Calculated properties

| Formula | Space group | Case | Theory | Remark | Formation energy with the Fermi level at midgap [eV] |
|---|---|---|---|---|---|
| AgCuInGaTe4 | I-4 | Ga antisite on the In site (GaIn), in the growth environment that most promotes this defect | r2SCAN+rVV10 with HSE06 band edges | - | 0.05 |
| Mg2HfO4 | C2/m | Cl atom occupying an O lattice site (ClO), 4i site, fractional coordinates 0.45, 0, 0.21, growth regime where this defect forms most readily | r2SCAN with HSE06 band edges | further charges may be stable | -0.43 |
| Ca4GeP4 | P4_2/nmc | Sb atom occupying a Ge lattice site (SbGe), in the growth environment that most promotes this defect | r2SCAN with HSE06 band edges | further charges may be stable | 1.62 |
| RuIn3 | P42/mnm | Ga on In's site, site 4c at 0 0.5 0, in the growth that favours it most | r2SCAN with HSE06 band edges | - | 0.08 |
| CdZnSe2 | Cm | F atom occupying a Se lattice site (FSe), Wyckoff 2a (0.44, 0, 0.79), at the chemical potential limit that most favors the defect | r2SCAN+rVV10 with HSE06 band edges | - | 0.93 |
| KCu4AsS4 | P2_1 | Se atom occupying an As lattice site (SeAs), in the growth environment that most promotes this defect | r2SCAN with HSE06 band edges | further charges may be stable | 1.80 |
| I-Cu2WS4 | I-42m | S self-interstitial (S_i), in the growth environment that most promotes this defect | r2SCAN+rVV10 with HSE06 band edges | - | 1.51 |
| InGaN2 | I-42d | In antisite on the Ga site (InGa), reservoirs: phases into which the host would decompose | r2SCAN with HSE06 band edges | - | 0.26 |